Computed values

According to RPBE//r2SCAN+rVV10, aluminum (111) surface, bare before adsorption, with 1.2 × 10¹⁴ I atoms/cm² adsorbed (0.83 nm² surface cell) (remark: r2SCAN+rVV10 missed its lab check on level shifts) has a work function (WF) of 4.26 eV and a ΔΦ relative to the unmodified surface of 0.24 eV.